## Pd_4 on clean Si(100)-p(2×2) with buckled dimers, lowest-energy 2D structure, lying flat
r2SCAN+rVV10 results
remark: the flat form isn't level
shortest Pd-Pd distance within the cluster: 2.63 Å
shortest distance to a surface Si atom: 2.35 Å
net Bader charge on the cluster: -1.65 e
net Hirshfeld spin moment on the cluster: 0.0 μB
adhesion energy against the free cluster frozen in this shape (positive if bound): 13.20 eV